Computed values

crystal, space group, system, method, E_surf [J/m^2]
trigonal CMo2NTa2, P-3m1, "(10-10) face, 13.4 Å film", MACE-MPA-0 (machine-learned potential), 2.52